DFT results

## Fe₂Ni₉Sn (P4/mmm)
rVV10 results
bulk modulus: 177 GPa

## alpha-carbon tetrafluoride (C2/c), at p = 1 GPa
HSE06+BSE results
binding energy of the lowest direct exciton: 3.379 eV
energy of the lowest bright exciton: 9.763 eV
refractive index at 589 nm with excitons: 1.364